Calculated properties

1. PtAl in P213, free-standing 0.73 nm thick (100) film, thickness 6 atomic layers, each face terminated by Al and Pt and cut 0.92 Å above the subsurface Al/Pt layer, ordered F adatoms on the top face only, areal density 4.2 nm⁻²: PBEsol on rescaled r2SCAN geometries (remark: not checked against measurements) adsorption energy per F atom relative to ½ F2 (negative = bound, no ZPE) -3.86 eV